Computed values

When Ir2NiCuAl6 in Amm2 (pressurized to 5 GPa) is calculated with BEEF-vdW, the average DOS within approximately ±0.2 eV of the Fermi level is 0.326 states/eV per atom.
When In3GaSe3S in Cm (-1% biaxial strain in the (100) plane) is calculated with LDA, the orientationally averaged effective hole mass (harmonic average) is 0.245 m_e.